First-principles data

At the DFT (r2SCAN) level, Ag dissolved in MoP (molybdenum phosphide) in P-6m2 (rich limits set by the pure elements or spontaneous vacancies, ignoring other compounds) (remark: this method missed its lab check; this route is in doubt) shows an equilibrium activation energy of diffusion by Mo vacancies, from its most stable site (Mo-rich) of 6.50 eV and an equilibrium activation energy of diffusion by Mo vacancies, from its most stable site (P-rich) of 4.51 eV.
According to RPBE on r2SCAN geometries, Hf dissolved in MoC (molybdenum monocarbide) in P-6m2 (rich limits set by the pure elements or spontaneous vacancies, ignoring other compounds) (remark: the same calculation in r2SCAN missed its lab check) has an equilibrium activation energy of diffusion by Mo vacancies, from its most stable site (Mo-rich) of 8.10 eV and an equilibrium activation energy of diffusion by Mo vacancies, from its most stable site (C-rich) of 7.73 eV.
At the optB86b-vdW on r2SCAN geometries level, Y dissolved in Mo₃Si (trimolybdenum silicide) in Pm-3n (rich limits set by the pure elements or spontaneous vacancies, ignoring other compounds) (remark: the same calculation in r2SCAN missed its lab check) shows an equilibrium activation energy of diffusion by Mo vacancies, from its most stable site (Mo-rich) of 4.74 eV and an equilibrium activation energy of diffusion by Mo vacancies, from its most stable site (Si-rich) of 4.33 eV.
At the optB86b-vdW on r2SCAN geometries level, dissolved Ge in Mo3Al in Pm-3n (rich limits set by the pure elements or spontaneous vacancies, ignoring other compounds) (remark: the same calculation in r2SCAN missed its lab check; this route is in doubt) shows an equilibrium activation energy of diffusion by Mo vacancies, from its most stable site (Mo-rich) of 7.10 eV and an equilibrium activation energy of diffusion by Mo vacancies, from its most stable site (Al-rich) of 5.59 eV.
At the PBEsol on r2SCAN geometries level, Pd dissolved in MoN (molybdenum mononitride) in Pnma (rich limits set by the pure elements or spontaneous vacancies, ignoring other compounds) (remark: the same calculation in r2SCAN missed its lab check; the perfect host can distort, which makes this less sure; this route is in doubt) shows an equilibrium activation energy of diffusion by Mo vacancies, from its most stable site (Mo-rich) of 3.78 eV and an equilibrium activation energy of diffusion by Mo vacancies, from its most stable site (N-rich) of 2.71 eV.